Calculated properties

| formula | symmetry | system | functional | remark | work function Φ [eV] |
|---|---|---|---|---|---|
| SrMg4(110) surface | #87 | 10.2 Å thick film | rev-vdW-DF2 | - | 3.9 |
| In4GaAs5(100) surface | #82 | 4.7 Å thick film | DFT (LDA) | - | 4.5 |
| Y4ScS4(101) surface | #87 | 9.1 Å thick film | DFT (r2SCAN) | - | 2.9 |
| Hf4SiP(101) surface | #124 | 10.1 Å thick film | rev-vdW-DF2 | - | 3.7 |
| MnS5F | #1 | two-dimensional (2D) nanosheet, 1-layer | DFT (LDA) | doubtful | 5.5 |
| Ag3Cu | P4/nmm | (100) surface, 4.3 Å film | DFT (LDA) | doubtful | 4.4 |
| ScAgGa(10-10) surface | #189 | 12.8 Å thick film | hybrid DFT (HSE06) | - | 3.9 |
| YScNi2Zn(010) surface | #44 | 10.4 Å thick film | DFT (LDA) | - | 4.0 |